DFT results

reaction CH$_{2}$CH* → CH$_{2}$* + CH* on Si-terminated PtSi(011) (axes b < a < c) by optB88-vdW//rev-vdW-DF2 (remark: not checked against measurements; the surface itself rearranges) => reaction energy (each species adsorbed separately) 1.41 eV
bare Si(001)-(2×1) surface with rebonded SB steps, reaction SnH4(g) → SnH3* + H* (dissociative adsorption) at two neighbouring rebonded atoms at a step's foot (bare Si and bare Si), 4.73 nm² cell by r2SCAN+rVV10 (remark: not checked against measurements; a structure isn't fully relaxed; the steps were kept buckled, though a level form with spins is lower in some methods) => reaction energy (from the separated reactants to the product) -2.75 eV
H-precovered AlN(0001), reaction site excepted, reaction NH2* + H* → NH* + H2(g) (elimination from an adsorbed fragment; the group's H leaves with the other site's H) at two neighbouring top atoms (Al-NH2 and Al-H), H on three top atoms in four, 1.00 nm² cell by rev-vdW-DF2//r2SCAN+rVV10 (remark: not checked against measurements; the surface rearranged as it relaxed) => reaction energy (to the separated products) 0.82 eV, reaction energy (to the adsorbed products, before desorption) 0.52 eV, desorption energy of the gaseous product 0.30 eV
loss of the Cl ligand from Al(CH$_{3}$CH(CH$_{3}$)O)Cl* to form Al(CH$_{3}$CH(CH$_{3}$)O)* and Cl* on Al-terminated gamma-TiAl(110) by optB88-vdW//rev-vdW-DF2 (remark: this method puts whole depositions too far uphill) => reaction energy (each species adsorbed separately) 0.86 eV
amorphous SiO2 with 4.1 OH per nm², reaction O-H* + Ru(EtCp)2 → O-Ru(EtCp)* + EtCpH (Ru(EtCp)2 = bis(ethylcyclopentadienyl)ruthenium) at a full inhibitor layer of butyl(dimethylamino)dimethylsilane (bound by SiMe2(nBu)(NMe2) + H* → SiC6H15* + C2H7N; 2.1 per nm²), less one molecule per cell,, 1.45 nm² cell by HSE06-D3(BJ)//r2SCAN+rVV10 (remark: not checked against measurements; one patch of a glass that a learned potential made; the slab has a lower form) => reaction energy (from the separated reactants to the adsorbed products) 0.68 eV
the reaction Ta(NH2)F2* → Ta(HF)(NH)F* on N-terminated ε-TaN(10-11) by RPBE//rev-vdW-DF2 (remark: this method puts whole depositions too far uphill) => reaction energy (each species adsorbed separately) 1.60 eV
bond scission of adsorbed SiHCl$_{2}$ that gives SiCl$_{2}$* and H* on rhodium (211) by optB88-vdW//rev-vdW-DF2 (remark: not checked against measurements) => reaction energy (each species adsorbed separately) -0.86 eV
bare Mo(110), reaction MoO2Cl2 → MoOCl2* + O* at a full inhibitor layer of butanal (bound by butanal → C4H7O* + ½ H2; 5.9 per nm²), 1.54 nm² cell by optB88-vdW//r2SCAN+rVV10 (remark: not checked against measurements) => reaction energy (from the separated reactants to the adsorbed products) -1.24 eV
otherwise H-covered Ge/Si(001)-(2×1) with 1 ML Ge, reaction SiH2* → Si* + H2(g) (elimination from an adsorbed fragment; the group's H leaves with one of its own H atoms) bridging neighbouring atoms of two dimers in one row (Ge and Ge), 2.36 nm² cell by HSE06-D3(BJ)//r2SCAN+rVV10 (remark: not checked against measurements) => reaction energy (to the separated products) 1.24 eV, reaction energy (to the adsorbed products, before desorption) 1.21 eV, desorption energy of the gaseous product 0.04 eV
H transfer from adsorbed CH$_{3}$NCH$_{2}$ to the Si/Ti-terminated C54-TiSi$_{2}$(131) surface (unit cell with a < b < c) to give CH$_{3}$NCH* and H* by optB88-vdW//rev-vdW-DF2 (remark: not checked against measurements) => reaction energy (each species adsorbed separately) 0.14 eV
bare β-Si3N4(0001), reaction Hf(NMe2)4 → Hf(NMe2)3* + NMe2* (dissociative adsorption), 1.50 nm² cell by ωB97M-V//r2SCAN+rVV10 (remark: not checked against measurements; other bonds change too) => reaction energy (from the separated reactants to the product) -6.21 eV
the reaction C2H2* → 2 CH* on Al-terminated θ-CuAl2(001) by rev-vdW-DF2 (remark: not checked against measurements) => reaction energy (each species adsorbed separately) -0.80 eV
the reaction H2* + I* → HI* + H* on Si-terminated Mo3Si(110) by rev-vdW-DF2 (remark: not checked against measurements) => reaction energy (each species adsorbed separately) 1.18 eV
reaction Nb(Cp)* → Nb* + (Cp)* on Si-terminated NbSi2(10-12) by RPBE//rev-vdW-DF2 (remark: this method puts whole depositions too far uphill; the surface itself rearranges) => reaction energy (each species adsorbed separately) 2.32 eV
the reaction CH3C(CH2)(O)C(CH2)CH2* + O* → CH3C(CH2)(O)C(CH)CH2* + OH* on Ru(10-11) by optB88-vdW//rev-vdW-DF2 (remark: not checked against measurements) => reaction energy (each species adsorbed separately) 0.35 eV
reaction Al(N(CH3)2)2(EtCp)* → Al(N(CH3)2)2* + (EtCp)* on Al/Ni-terminated NiAl(110) by RPBE//rev-vdW-DF2 (remark: this method puts whole depositions too far uphill) => reaction energy (each species adsorbed separately) 0.03 eV
surface reaction SiH$_{3}$I* → SiH$_{3}$* + I* on the Si-terminated MnP-type RhSi(011) surface (axes b < a < c) by r2SCAN+rVV10//rev-vdW-DF2 (remark: not checked against measurements; a pose with a barely broken bond is lower) => reaction energy (each species adsorbed separately) -1.10 eV
reaction Ti(N(CH3)2)2* + H* → Ti(N(CH3)2)* + HN(CH3)2* on Si/Ti-terminated Ti5Si3(0001) by optB88-vdW//rev-vdW-DF2 (remark: this method puts whole depositions too far uphill; the program warned about an electronic state) => reaction energy (each species adsorbed separately) 1.60 eV
elementary step SiClN(C(CH$_{3}$)(NCH$_{3}$))(CH$_{3}$)* → SiN(C(CH$_{3}$)(NCH$_{3}$))(CH$_{3}$)* + Cl* on NiSi(111) with mixed Ni/Si termination by rev-vdW-DF2 (remark: not checked against measurements) => reaction energy (each species adsorbed separately) -0.86 eV
otherwise H-covered 4H-SiC(0001), reaction SiCl2(g) → SiCl2* (addition to dangling bonds; one Si atom bonds to the bare site) at a bare Si atom, a neighbouring Si bears H, 0.98 nm² cell by r2SCAN+rVV10 (remark: not checked against measurements) => reaction energy (from the separated reactants to the product) -1.63 eV
TiN (100), bare, reaction MoCp2H2 → MoH2(C5H5)* + C5H5* (MoCp2H2 = bis(cyclopentadienyl)dihydridomolybdenum), 1.16 nm² cell by optB88-vdW//r2SCAN+rVV10 (remark: not checked against measurements) => reaction energy (from the separated reactants to the adsorbed products) -2.20 eV
the reaction N2H4* + F* → NH2NH* + HF* on W(110) by optB88-vdW//rev-vdW-DF2 (remark: not checked against measurements) => reaction energy (each species adsorbed separately) 0.34 eV
Hf$_{2}$Si$_{2}$O$_{5}$N$_{2}$ with an amorphous structure, reaction Hf-O + H2O → Hf-OH + H-O of one molecule with one Hf-O bond, at one 2.11 Å bond picked as typical, with the attacked Hf bonded to 4 O and 2 N, and the leaving O to 1 Si and 2 Hf at angles of 97° and 100° to the bond by r2SCAN+rVV10 (remark: this method missed its lab check on reaction energies; a learned potential made the glass; other bonds change too; the search is unsure in glasses with a metal; the attacked bond doesn't fully break) => reaction energy (from the free gas and the empty glass, negative if favourable) -0.07 eV
InGaZnO$_{4}$ with an amorphous structure, reaction Zn-O + HF → Zn-F + H-O of one molecule with one Zn-O bond, at one 2 Å bond picked for a low transition state, with the attacked Zn bonded to 4 O, and the leaving O to 1 Ga, 2 Zn and 1 In at angles of 111°, 120° and 122° to the bond by rev-vdW-DF2 on r2SCAN+rVV10 geometries (remark: the same calculation in r2SCAN+rVV10 missed its lab check on reaction energies; a learned potential made the glass; other bonds change too; the search is unsure in glasses with a metal; the molecule falls apart with no barrier) => reaction energy (from the free gas and the empty glass, negative if favourable) -0.18 eV